| compound | space group | method | net magnetization [μ_B/atom] |
|---|---|---|---|
| TaCrAlC | P-6m2 | HSE | 0.5 |